Simulation summary

compound; symmetry; case; functional; remark; result
silver(III) oxide; No. 43; substitutional chromium impurity at the silver site, substitution level 1/12; HSE06; -; "calculated maximum bandgap in the neighbourhood of the Fermi energy 0.800 eV; calculated energy separation between the highest filled and lowest empty states 0.000 eV"
cobalt rhodium arsenide (CoRhAs2); No. 11; (010) surface plane, slab thickness = 7.0 Å; r2SCAN; -; work function Φ 5.25 eV
rhombohedral barium titanate; -; substitutional sodium impurity at the barium site, substitution level 1/9; N12; doubtful: it includes the strain energy of another functional's geometry; energy of substitution 4.64 eV
Mg-La-Y compound Mg9LaY2; No. 12; neutral magnesium vacancy (site 2 of 3), cell size N_atoms = 36; HSE06; -; D(E) averaged from about 0.4 eV below to about 0.4 eV above EF 0.714 states/eV per atom
Mg2VI6; P-31m; neutral I-on-Mg antisite, 27-atom cell; rVV10; doubtful: the moment doesn't fit the electron count, so bands are partly filled on this k-mesh; "total spin moment ms of the cell 9 μB; largest single-site spin moment (m_max) 2.664 μB"
D024 Pt3Zr; No. 194; substitutional hafnium impurity at the zirconium site (site 2 of 2), substitution level 1/8; TM; -; D(E) averaged from about 0.4 eV below to about 0.4 eV above EF 0.206 states/eV per atom
barium bismuth oxide (Ba10Bi4O3); No. 139; substitutional silicon impurity at the bismuth site (9-fold site), substitution level 1/8; r2SCAN; -; "lattice parameter a 5.390 angstrom; c-axis length 40.27 angstrom; ⟨dNN⟩ (dopant site, 9-fold coordination) 3.606 angstrom; volume change per atom -0.232 %"
manganese tin sulfide (Mn3Sn2S2); No. 166; neutral tin vacancy (6-fold site), 28-atom cell, μi = μi(pure element); PBEsol; -; defect formation energy 2.94 eV